| Formula | Functional | Remark | Dissociation energy at 0 K [eV] |
|---|---|---|---|
| cleavage of the WH2–H bond in gas-phase WH3 | ωB97M-V//ωB97X-D3(BJ) | not checked against measurements | 2.93 |